DFT results

Task: estimate the HSE06 hybrid DFT result for a near-interface oxygen vacancy with H and F added to it in the a-SiO2/a-InGaZnO4 stack (model 2) (in the amorphous InGaZnO4, 2.3 Å away from interface 1) (remark: one site in one model; the defect moves or rebonds away from this site; an unsure charge correction; a lower structure may be missing; not checked against measurements).
Answer: passivation reaction energy (negative if exothermic) exchanging atoms with H2 molecules and F2 molecules (Fermi level at mid-gap of amorphous InGaZnO4) -3.06 eV and passivation reaction energy (negative if exothermic) from HF (Fermi level at mid-gap of amorphous InGaZnO4) -0.16 eV

Task: estimate the HISS result for a vacant O site with H and F introduced, near the interface of amorphous HfO2 on amorphous InGaZn4O7 (in the amorphous HfO2, 0.2 Å away from interface 1) (remark: one site in one model; the defect moves or rebonds away from this site; a lower structure may be missing; includes a wider rearrangement of the stack; not checked against measurements).
Answer: passivation reaction energy (negative if exothermic) exchanging atoms with H2 molecules and F2 molecules (Fermi level at mid-gap of amorphous InGaZn4O7) -4.45 eV and passivation reaction energy (negative if exothermic) from HF (Fermi level at mid-gap of amorphous InGaZn4O7) -1.41 eV

Task: estimate the HSE06 hybrid DFT result for a vacant O site with H and F introduced, near the interface of amorphous Al2O3 on amorphous InGaZnO4 (in the amorphous InGaZnO4, 2.4 Å away from interface 1) (remark: one site in one model; a nearby site is lower; a lower state of another sort isn't counted; a lower structure may be missing; not checked against measurements).
Answer: passivation reaction energy (negative if exothermic) exchanging atoms with H2 molecules and F2 molecules (Fermi level at mid-gap of amorphous InGaZnO4) -5.64 eV and passivation reaction energy (negative if exothermic) from HF (Fermi level at mid-gap of amorphous InGaZnO4) -2.74 eV

Q: What does HISS give for a vacant O site with H and F introduced, near the interface of amorphous HfO2 on amorphous InGa3Zn2O8 (in the amorphous InGa3Zn2O8, 0.7 Å away from interface 1) (remark: one site in one model; a nearby site is lower; a lower state of another sort isn't counted; a lower structure may be missing; not checked against measurements)?
A: The passivation reaction energy (negative if exothermic) exchanging atoms with H2 molecules and F2 molecules (Fermi level at mid-gap of amorphous InGa3Zn2O8) is -4.31 eV and the passivation reaction energy (negative if exothermic) from HF (Fermi level at mid-gap of amorphous InGa3Zn2O8) is -1.27 eV.